MgCd3S3Se [P3m1] (at 1 GPa) was studied in HSE03, where its computed band gap equals 1.85 eV.
orthorhombic Mg₂Cu₂Al intermetallic [Immm] was studied in vdW-DF-C09, where its computed band gap equals 0.00 eV.